First-principles data

Task: estimate the HISS result for Ta on Si's site in β-Si3N4 (P63/m) (net spin 0 μB at charge +1 and 1 μB at charge 0) (remark: this method missed its lab check).
Answer: charge-state transition level (+/0) referenced to the VBM 3.50 eV and charge-state transition level (+/0) under the CBM 3.12 eV

Task: estimate the hybrid DFT (HSE06) result for a H$_{i}$ center in quartz-type germanium(IV) oxide (remark: the host's gap may be too narrow; not checked against measurements).
Answer: charge-state transition level (+/-) referenced to the VBM 5.12 eV and charge-state transition level (+/-) under the CBM 0.73 eV

Q: What does DD-RSH-CAM give for a Co$_{i}$ center in 2H-tungsten(IV) sulfide (P6$_3$/mmc) (remark: a lower state may be missing; less sure for a partly filled d or f shell; this method missed its lab check)?
A: The charge-state transition level (2+/+) referenced to the VBM is 0.46 eV, the charge-state transition level (2+/+) under the CBM is 1.16 eV, the charge-state transition level (+/0) referenced to the VBM is 1.43 eV and the charge-state transition level (+/0) under the CBM is 0.19 eV.

Task: estimate the dielectric-dependent range-separated hybrid r2SCAN result for an adatom of Ti on the Se face on free-standing monolayer WSSe (Janus 2H) (remark: the same atoms are lower as another defect; a charge is only barely stable; such values missed their lab check).
Answer: charge-state transition level (0/-) referenced to the VBM 2.70 eV, charge-state transition level (0/-) under the CBM 0.06 eV and ε(0/-1) vs. vacuum -3.42 eV